| Compound | Space group | Case | Method | Remark | Result |
|---|---|---|---|---|---|
| Hf3V4O16 | P-1 | - | r²SCAN+U | - | calculated minimum direct energy gap 3.10 eV |
| Bi4 S1 | R-3m | - | r²SCAN | - | density ρ 9.59 g/cm3; energy above the lowest-energy combination of other phases 285 meV/atom; crystal binding energy relative to isolated atoms 2.27 eV/atom; DOS at the Fermi level 0.46 per eV per atom |
| Ag1 Ba4 Hg1 Sb1 Sn1 | R3m | - | a fit to the RPA's screening (on r²SCAN's bands) | - | inverse screening length 1.14 Å⁻¹ |
| Al2 As4 Ga1 Tl1 | Pmn21 | - | r²SCAN+rVV10 | - | magnetization M 0.0 μ_B/atom |
| Ag1 La1 O6 Ti2 | R3 | (01-15)-oriented surface | r²SCAN | - | γ_surf 1.1 J/m² |
| Cu1 Hg1 In1 Te3 | C2221 | - | HSE06 | - | calculated band gap 0.7 eV |
| Au3 Ge2 P6 Si3 | I-43m | - | r²SCAN | - | modulus of elasticity in shear 47.1 GPa; modulus of elasticity in tension 121 GPa |
| ordered Hf1.5Zr0.5BeGeTe | P-6m2 | - | r²SCAN+rVV10 | - | formation energy from the elements -0.8 eV/atom |
| O5 Ta2 | Pmmn | - | HSE06 | - | maximum directional lattice thermal conductivity κ_lat at room temperature (BTE with HSE06 force constants) 18.96 W/m-K |
| Ca1 Sn1 Te2 | C2/m | - | r²SCAN+rVV10 | - | modulus of elasticity in shear 26 GPa; modulus of elasticity in tension 66 GPa |
| In2 Mg1 O6 Sn1 | R3 | temperature: 300, bands: hse06, carriers: electrons, doping: 19 | derived from HSE06 and from r²SCAN's bands fitted to HSE06's (with spin-orbit coupling) | - | calculated energy gap including spin-orbit interaction 3.48 eV |
| Mg3 Se1 Te2 | Imm2 | - | HSE06 | - | calculated minimum direct energy gap 3.08 eV |
| Al1 Cu5 Zn4 | P-3m1 | - | r²SCAN | - | V/N 13 Å^3/atom |
| O3 Ti1 V1 | Pna21 | - | r²SCAN+U | - | density ρ 4.40 g/cm3; energy above the lowest-energy combination of other phases 59 meV/atom |
| B1 Ba1 F1 O3 Zn1 | P-6 | - | r²SCAN | - | formation energy from the elements -2.8 eV/atom |
| Cu1 Ga1 Hg2 Te4 | I-42m | temperature: 300 | Boltzmann equation in r²SCAN | without scattering by electrons | average lattice thermal conductivity at room temperature (r2SCAN) 1.54 W/m-K; lowest principal lattice thermal conductivity at room temperature from the phonon Boltzmann equation with r2SCAN force constants 1.12 W/m-K; lattice thermal conductivity anisotropy ratio κ_max/κ_min at room temperature (BTE, r2SCAN) 1.55 |